Al8P3As2Sb3 [P3m1]; HSEsol; calculated maximum bandgap in the neighbourhood of the Fermi energy 0.722 eV; calculated E_LUMO − E_HOMO 0.722 eV
InGa2As3 [Imm2], (100)-oriented surface, thickness t = 8.1 Å; RPBE; ionization potential (IP) 4.82 eV
GaAl [R-3m], (10-10)-oriented surface, thickness t = 8.4 Å; PET-MAD-S 1.6 (machine-learned potential); surface energy γ 0.71 J m⁻²
Hf2TiSiO8 [I-4m2]; PBE+U (remark: doubtful: it includes the strain energy of another functional's geometry); formation energy referenced to the I41/amd phases of HfSiO4 and HfTiO4 9.892 meV atom⁻¹
Sn2Ge2SSe3 [Pm], neutral Se vacancy (site 3 of 6), 32-atom cell, from the pure elements; rVV10; E_form 2.27 eV
Si2GeP4 [P21/m]; PBE; density 2.644 g/cc; nearest-neighbor distance averaged over all atoms 2.278 Å; unit-cell parameter a 9.791 Å; b-axis length 3.743 Å; unit-cell parameter c 9.948 Å; conventional unit-cell parameter β 119.5 deg
NiAs-type MgTe [P63/mmc], neutral Te interstitial, 48-atom cell, Mg-rich; MACE-MPA-0 (machine-learned potential); E_form 4.00 eV
Y6O8Cl [P-1], middle impurity pair; PBE; pair association energy (negative favors association) -0.939 eV
TiTaSi2 [Immm], (100)-oriented surface, thickness t = 3.5 Å; PBE; mean density of states in a window of roughly ±0.2 eV centred on E_F 0.883 states/eV per atom
tetragonal SnP, (100)-oriented surface, thickness t = 5.7 Å; PET-OMAD-S (machine-learned potential); surface energy γ 0.81 J m⁻²
KSrCl3 [P4/mbm]; PBE+D3(BJ)+SOC (remark: doubtful: it includes the strain energy of another functional's geometry); formation enthalpy -2.53 eV/atom
Ba2WTeO8 [I-4]; SevenNet-0 (machine-learned potential); V/N 17.7 A^3/atom
Sb2Se2Te [R3m], two-dimensional (2D) nanosheet, 1L nanosheet; optB88-vdW (remark: doubtful: it includes the strain energy of another functional's geometry); formation enthalpy -0.16 eV/atom
α-Si3N4 [P31c], S substitutional on N (site 2 of 4), on 1 of 16 sublattice sites; PBE (remark: doubtful); substitution energy 5.79 eV
SnGeSeTe [R3m], (11-20)-oriented surface, thickness t = 6.3 Å; HSE03; calculated VBM–CBM gap 0.55 eV
Ga2Sc3AlB2N8 [C2]; rev-vdW-DF2; electron band mass 2.87 mₑ